Formula  Space group  Functional  Shear modulus [GPa]  Young's modulus [GPa]
Ta2WC2  I4/mmm  DFT-PBEsol  175.5  444